DFT results

crystal; space group; functional; result
LiPbSeI; R3m; r2SCAN+rVV10 shifted to the HSE06 gap; "computed energy difference ΔE (absorption onset minus band gap) 0.37 eV; absorption threshold for vertical transitions at α = 10 μm⁻¹ 3.14 eV; absorption coefficient at 589 nm from direct transitions 0.00 per μm; ideal solar cell efficiency η (thickness L = 0.5 μm, direct absorption) 9.9 %"
La2Cu2O2TeSe; P4mm; HSE06; computed E_g 2.3 eV
TbCoSi2; Cmcm; r²SCAN; "elastic constant C44 82.1 GPa; elastic constant C55 51.5 GPa; elastic constant C66 72.6 GPa"
Cs2PbV3F12; C2/m; r2SCAN+U; net magnetic moment μ 0.4 μB/atom